Calculated properties

Cd5Al2 (C2/c), on the lattice of Ag5Al2; DFT (r2SCAN); mean density of states in a window of roughly ±0.4 eV centred on EF: 0.327 states/eV per atom
LiAg₂TaSe₄ (P4̄2m); DFT-PBEsol (remark: without LO-TO splitting); highest-frequency Γ mode without LO–TO splitting: 398 1/cm
Ba3FeSn2O9 (P-3m1), +1.6% uniaxial strain along [11-20], other dimensions held; DFT (r2SCAN); mean density of states in a window of roughly ±0.4 eV centred on EF: 0.124 states/eV per atom; spin polarization near the Fermi level: 71.66 %; maximum site-projected spin moment: 3.536 μB; energy difference ΔE with respect to the unstrained lattice: 2.565 meV per atom; axial stress under uniaxial loading (tensile positive): 4.200 GPa
RuCoSi (P4/nmm), (001)-plane biaxial strain: +3%; DFT-PBEsol; volume per atom: 12.3 Å³/atom
MgCd₃Zn₂S₆ (P3m1); DFT-PBEsol; directional harmonic mean hole mass ⟨1/mh*⟩⁻¹: 0.479 m₀
PdSn (Pnma), -0.8% uniaxial strain along [010]; SOGGA; mean density of states in a window of roughly ±0.2 eV centred on EF: 0.246 states/eV per atom
Y₂ScInN₄ (Pmm2); TASK; me*: 0.34 m₀
Rh4NiCu5 (P3m1), +1% biaxial strain in the (0001) plane; DFT-PBEsol; εzz (z normal to the (0001) plane): -0.747 %
RbNa₂AgO₂ (I4/mmm); MS0 (remark: doubtful); directional harmonic mean hole mass ⟨1/mh*⟩⁻¹: 1.992 m₀
MoAl2SbO8 (Cmmm); DFT-PBEsol (remark: not the ground state); enthalpy of formation: -2.32 eV atom⁻¹
Mn2Pt3Au3 (Pmmm); hybrid DFT (HSE06); mean density of states in a window of roughly ±0.2 eV centred on EF: 0.218 states/eV per atom; spin polarization near the Fermi level: 39.67 %; maximum site-projected spin moment: 4.490 μB
AuZn₅ (P4/mmm); TPSS; mean density of states in a window of roughly ±0.2 eV centred on EF: 0.287 states/eV per atom
Ca4CdSn2 (R-3m); PET-OMat-S (machine-learned potential); incompressibility: 32 GPa
MgLa₂ (I4/mmm), at 1.5 GPa; DFT (r2SCAN); unit-cell parameter a: 3.969 Å; c-axis length: 12.07 Å; density ρ: 5.277 g/cm3; average nearest-neighbor distance: 3.382 Å; shortest bond length from Mg to its first coordination sphere: 3.382 Å; maximum distance from Mg to its first-shell neighbors: 3.382 Å
IrSbP (P2₁/c), (001)-plane biaxial strain: +1.6%; DFT (r2SCAN) (remark: doubtful); directional harmonic mean hole mass ⟨1/mh*⟩⁻¹: 0.452 m₀
A15 W, uniaxially strained by +1% along [111]; OFR2; calculated band gap: 0.00 eV; vs lab value: unstrained W (β, Pm-3n): band gap 0 eV (a metal, no gap)